Calculated properties

Within PBEsol, B2 IrAl (space group Pm-3m, #221) is found to have a phonon-limited resistivity at 300 K along the best direction, with spin-orbit coupling of 4.66 μΩ cm, a ratio of the highest to the lowest resistivity by direction, with spin-orbit coupling of 1, a phonon-limited resistivity at 77 K by Ziman's formula, with spin-orbit coupling of 0.72 μΩ cm, a rise of the phonon-limited resistivity with temperature at 300 K, with spin-orbit coupling of 0.378 % per K, a Drude lifetime of the electrons at 300 K, with spin-orbit coupling of 65.6 fs and a plasma energy in PBEsol, with spin-orbit coupling of 4.00 eV.

L10 PtZn was studied in PBEsol, where its phonon-limited resistivity at 300 K along the best direction, with spin-orbit coupling equals 2.84 μΩ cm, its ratio of the highest to the lowest resistivity by direction, with spin-orbit coupling equals 1.43, its phonon-limited resistivity at 77 K by Ziman's formula, with spin-orbit coupling equals 0.68 μΩ cm, its rise of the phonon-limited resistivity with temperature at 300 K, with spin-orbit coupling equals 0.35 % per K, its Drude lifetime of the electrons at 300 K, with spin-orbit coupling equals 27.4 fs and its plasma energy in PBEsol, with spin-orbit coupling equals 7.10 eV.